First-principles data

Calculations on SnAlCuSe4 (No. 82) with EV93 yield a strong-absorption onset (α = 10 μm⁻¹) of 1.678 eV, a reflectivity R(λ = 589 nm) of 22.87 %, a refractive index at 589 nm of 2.650, a k at 589 nm of 0.649, a refractive index at 193 nm of 2.108 and a k at 193 nm of 2.029.

Calculations on CdLi4N2 (No. 12) (-2.4% equibiaxial strain in (0001)) with r2SCAN+D4 yield a strong-absorption onset (α = 10 μm⁻¹) of 2.220 eV, a reflectivity R(λ = 589 nm) of 29.10 %, a refractive index at 589 nm of 3.317, a refractive index at 193 nm of 1.391 and a k at 193 nm of 1.191.